Formula	Space group	Case	Method	Remark	Result
free-standing 2H-WTe2 monolayer with an adsorbed Te atom	-	-	r2SCAN+rVV10	not checked against measurements	neutral defect formation energy relative to bulk Te 1.18 eV
cubic copper	#225	random distribution of P on the Cu sublattice, concentration of 12.0 per 100 host sites, no thermal vibrations, isotropic average	r2SCAN + Kubo-Greenwood on PBEsol geometries	not checked against measurements	ρ_res 67.2 micro-ohm cm; residual resistivity per unit defect concentration 5.6 μΩ cm per % of sites
PH3 adsorption complex on clean Pd(111)	-	coverage 0.95 × 10¹⁴ cm⁻², molecular state	r2SCAN+rVV10	-	E_def(surface) 0.03 eV; molecular deformation energy on adsorption 0.02 eV; interaction energy between the deformed adsorbate and the deformed surface -2.01 eV; nonlocal dispersion contribution to the adsorption energy -0.26 eV; ΔZPE_ads 0.06 eV; maximum adsorbate vibrational wavenumber (harmonic approximation) 2320 cm-1
a free-standing (11-20) film of 6 cation layers cut from α (corundum, R-3c) Al2O3	-	indexed on a 4.8 × 4.8 × 13.0 Å cell, with 5 H2O taken up on each face per 36 Å² cell	LDA on r2SCAN+rVV10 geometries	not checked against measurements	energy with respect to the bulk α phase (corundum, R-3c) and gas-phase H2O at 0 K -285.6 meV per cation
an isolated pair of neutral Ca and Mn atoms	-	lowest electronic state found, relative to the separate atoms	scalar-relativistic PBE0	not checked against measurements	interaction energy at a separation of 1.8 Å 2.978 eV; interaction energy at a separation of 2 Å 2.024 eV; interaction energy at a separation of 2.2 Å 1.511 eV; interaction energy at a separation of 2.4 Å 0.867 eV; interaction energy at a separation of 2.6 Å 0.466 eV; interaction energy at a separation of 2.8 Å 0.291 eV
cubic AlOs	#221	C_i migration, CH4 and H2 partial pressures of 1 bar each, dilute-solution approximation, compound formation neglected	r2SCAN+rVV10 + harmonic transition-state theory on rescaled r2SCAN geometries and vibrations	not checked against measurements	base-10 logarithm of the permeability in atoms per meter per second at 100 °C -29.3; base-10 logarithm of the permeability in atoms per meter per second at 400 °C -3.9; base-10 logarithm of the permeability in atoms per meter per second at 800 °C 8.2
C atom adsorbed on the Mo(111) surface	-	-	RPBE//rev-vdW-DF2	the same calculation in rev-vdW-DF2 missed its lab check	formation energy (reference species: CH4(g), H2(g)) 1.49 eV
wurtzite GaN alloyed with Yb at 4.17% of the cation sites	-	relaxed lattice parameters and positions (zero stress), one Ga46Yb2N48 SQS, no configurational averaging	r2SCAN+rVV10	not checked against measurements	thickness coupling coefficient kt² 2.2 %
CuAu-I ordered As2GaIn	#115	Nb substitutional on Ga, spin magnetic moments of 1 and 2 μB in charge states +1 and 0, respectively	hybrid DFT (HSE06)	such values missed their lab check	full width at half maximum of the emission band at 0 K for hole capture at charge 0 0.12 eV
gaseous MoO2Cl(NEt2)	-	name: chloro(diethylamido)dioxomolybdenum	binary-encounter-Bethe (BEB) theory on Hartree-Fock orbitals with an ωB97M-V threshold	not checked against measurements; Hartree-Fock's electronic state may differ from DFT's	σ_max (total electron-impact ionization) 20.7 Å²; electron ionization (EI) cross-section peak energy 84 eV
the gas-phase dissociative electron attachment e⁻ + InMe2(OtBu) → InMe2⁻ + OtBu	-	-	B2GP-PLYP-D3(BJ)//ωB97X-D3(BJ)	not checked against measurements	thermochemical reaction threshold ΔE(0 K) 2.31 eV
(2×1)-reconstructed Si(100) surface with one Si–OH and one Si–H per dimer, all Si–OH on the same side of the row	-	C atom (in C2H6Al; bonded to 3 H and Al; one of 2 alike) of reacted AlMe3 (split into C2H7AlO (with OH from the slab, on O) and CH3 (on Si)), θ = 0.85 nm⁻²	r2SCAN ΔSCF on r2SCAN+rVV10 geometries	not checked against measurements; other products may be lower	C 1s BE shift from the vapor-phase AlMe3 value for C with bonds to 3 H and Al -1.45 eV; initial-state contribution to the C 1s core-level shift relative to C bonded to 3 H and Al in gas-phase AlMe3 -0.35 eV; final-state (screening) part of the C 1s shift (relative to C bonded to 3 H and Al in gaseous AlMe3) -1.10 eV